First-principles data

Calculations on tetrakis(dimethylamido)hafnium adsorbed on a full inhibitor layer of butanoic acid (bound by nPrCOOH + OH* → C4H7O2* + H2O; 5.0 per nm²), less one molecule per cell, on amorphous HfO2 with 6.7 OH per nm² (1.19 nm² cell) with transition-state theory on optB88-vdW//r2SCAN+rVV10 (remark: not checked against measurements; one patch of a glass that a learned potential made; with estimated vibrations) yield an activation energy for molecular desorption from the Arrhenius equation at 250 °C of 1.03 eV, a log10 k$_{des}$ (k$_{des}$ in s⁻¹) for desorption of the intact molecule at 150 °C of 6.8, a log10 k$_{des}$ (k$_{des}$ in s⁻¹) for desorption of the intact molecule at 250 °C of 9.2 and a log10 k$_{des}$ (k$_{des}$ in s⁻¹) for desorption of the intact molecule at 350 °C of 10.8.